- KNa₁₁Al₄F₂₄ (P1): r2SCAN meta-GGA maximum thickness-mode coupling k_t² for longitudinal bulk acoustic waves 0.1 %, d33,max 1.4 pC/N, highest longitudinal piezoelectric stress constant 0.08 C/m2, max. clamped-film piezoelectric constant e31,f 0.09 C/m2, piezoelectric voltage coefficient g33 along the direction of its maximum 24.8 mV m/N, (e31,f²/ε)_max 0.1 GPa
- Sr₂Nb₂O₇ (Ima2): r2SCAN meta-GGA maximum thickness-mode coupling k_t² for longitudinal bulk acoustic waves 8.5 %, d33,max 25.1 pC/N, highest longitudinal piezoelectric stress constant 4.03 C/m2, max. clamped-film piezoelectric constant e31,f 5.03 C/m2, piezoelectric voltage coefficient g33 along the direction of its maximum 27.7 mV m/N, (e31,f²/ε)_max 31.5 GPa
- LiAl₂TaN₄ (Pmn2₁): r2SCAN meta-GGA maximum thickness-mode coupling k_t² for longitudinal bulk acoustic waves 8.8 %, d33,max 9.4 pC/N, highest longitudinal piezoelectric stress constant 1.37 C/m2, max. clamped-film piezoelectric constant e31,f 0.96 C/m2, piezoelectric voltage coefficient g33 along the direction of its maximum 86.0 mV m/N, (e31,f²/ε)_max 8.8 GPa
- Zn(OH)₂·H₂O (P31c): r2SCAN meta-GGA maximum thickness-mode coupling k_t² for longitudinal bulk acoustic waves 11.7 %, d33,max 10.3 pC/N, highest longitudinal piezoelectric stress constant 0.49 C/m2, max. clamped-film piezoelectric constant e31,f 0.06 C/m2, piezoelectric voltage coefficient g33 along the direction of its maximum 260.2 mV m/N, (e31,f²/ε)_max 0.1 GPa
- ordered MgTe₀.₅S₀.₅ (Pna2₁): r2SCAN+rVV10 maximum thickness-mode coupling k_t² for longitudinal bulk acoustic waves 4.5 %, d33,max 11.5 pC/N, highest longitudinal piezoelectric stress constant 0.49 C/m2, max. clamped-film piezoelectric constant e31,f 0.45 C/m2, piezoelectric voltage coefficient g33 along the direction of its maximum 151.2 mV m/N, (e31,f²/ε)_max 2.8 GPa
- LiNbWO₆ (R3): r2SCAN meta-GGA maximum thickness-mode coupling k_t² for longitudinal bulk acoustic waves 48.0 %, d33,max 99.7 pC/N, highest longitudinal piezoelectric stress constant 6.31 C/m2, max. clamped-film piezoelectric constant e31,f 7.72 C/m2, piezoelectric voltage coefficient g33 along the direction of its maximum 94.4 mV m/N, (e31,f²/ε)_max 88.4 GPa
- wurtzite MgTe: r2SCAN meta-GGA maximum thickness-mode coupling k_t² for longitudinal bulk acoustic waves 1.3 %, d33,max 6.3 pC/N, highest longitudinal piezoelectric stress constant 0.23 C/m2, max. clamped-film piezoelectric constant e31,f 0.21 C/m2, piezoelectric voltage coefficient g33 along the direction of its maximum 91.3 mV m/N, (e31,f²/ε)_max 0.6 GPa
- Rb₃K₃BaHfNb₆O₂₁ (P1): r2SCAN meta-GGA maximum thickness-mode coupling k_t² for longitudinal bulk acoustic waves 48.9 %, d33,max 136.3 pC/N, highest longitudinal piezoelectric stress constant 7.84 C/m2, max. clamped-film piezoelectric constant e31,f 10.58 C/m2, piezoelectric voltage coefficient g33 along the direction of its maximum 111.6 mV m/N, (e31,f²/ε)_max 87.8 GPa
- MgTeS₃ (P6₃): r2SCAN+rVV10 maximum thickness-mode coupling k_t² for longitudinal bulk acoustic waves 17.1 %, d33,max 16.6 pC/N, highest longitudinal piezoelectric stress constant 0.91 C/m2, max. clamped-film piezoelectric constant e31,f 0.12 C/m2, piezoelectric voltage coefficient g33 along the direction of its maximum 178.3 mV m/N, (e31,f²/ε)_max 0.2 GPa
- rhombohedral BaTiO3 (R3m): r2SCAN meta-GGA maximum thickness-mode coupling k_t² for longitudinal bulk acoustic waves 44.4 %, d33,max 164.3 pC/N, highest longitudinal piezoelectric stress constant 5.95 C/m2, max. clamped-film piezoelectric constant e31,f 11.00 C/m2, piezoelectric voltage coefficient g33 along the direction of its maximum 122.4 mV m/N, (e31,f²/ε)_max 111.4 GPa
- wurtzite LaN (P63mc): r2SCAN meta-GGA maximum thickness-mode coupling k_t² for longitudinal bulk acoustic waves 21.4 %, d33,max 82.8 pC/N, highest longitudinal piezoelectric stress constant 1.99 C/m2, max. clamped-film piezoelectric constant e31,f 2.13 C/m2, piezoelectric voltage coefficient g33 along the direction of its maximum 233.9 mV m/N, (e31,f²/ε)_max 19.7 GPa
- cubic GaAs: r2SCAN meta-GGA maximum thickness-mode coupling k_t² for longitudinal bulk acoustic waves 0.4 %, d33,max 2.3 pC/N, highest longitudinal piezoelectric stress constant 0.28 C/m2, max. clamped-film piezoelectric constant e31,f 0.24 C/m2, piezoelectric voltage coefficient g33 along the direction of its maximum 19.0 mV m/N, (e31,f²/ε)_max 0.5 GPa
- MgAl4HfN6 (Cm): r2SCAN meta-GGA maximum thickness-mode coupling k_t² for longitudinal bulk acoustic waves 16.3 %, d33,max 13.1 pC/N, highest longitudinal piezoelectric stress constant 2.20 C/m2, max. clamped-film piezoelectric constant e31,f 1.72 C/m2, piezoelectric voltage coefficient g33 along the direction of its maximum 98.2 mV m/N, (e31,f²/ε)_max 25.2 GPa
- Ba₂TiO₄ (Fmm2): r2SCAN meta-GGA maximum thickness-mode coupling k_t² for longitudinal bulk acoustic waves 28.8 %, d33,max 59.3 pC/N, highest longitudinal piezoelectric stress constant 5.14 C/m2, max. clamped-film piezoelectric constant e31,f 3.94 C/m2, piezoelectric voltage coefficient g33 along the direction of its maximum 72.7 mV m/N, (e31,f²/ε)_max 18.6 GPa
- MgTiWO₆ (R3): r2SCAN meta-GGA maximum thickness-mode coupling k_t² for longitudinal bulk acoustic waves 33.6 %, d33,max 61.3 pC/N, highest longitudinal piezoelectric stress constant 4.89 C/m2, max. clamped-film piezoelectric constant e31,f 5.40 C/m2, piezoelectric voltage coefficient g33 along the direction of its maximum 102.0 mV m/N, (e31,f²/ε)_max 62.7 GPa
- BeAl2HfN4 (Pc): r2SCAN meta-GGA maximum thickness-mode coupling k_t² for longitudinal bulk acoustic waves 16.1 %, d33,max 15.6 pC/N, highest longitudinal piezoelectric stress constant 2.36 C/m2, max. clamped-film piezoelectric constant e31,f 1.72 C/m2, piezoelectric voltage coefficient g33 along the direction of its maximum 103.2 mV m/N, (e31,f²/ε)_max 22.6 GPa
- K2Ba2FeNb3O12 (R3m): a symmetry test for piezoelectricity maximum thickness-mode coupling k_t² for longitudinal bulk acoustic waves 0.0 %, maximum thickness-shear electromechanical coupling coefficient k² 0.0 %, max. clamped-film piezoelectric constant e31,f 0.00 C/m2, (e31,f²/ε)_max 0.0 GPa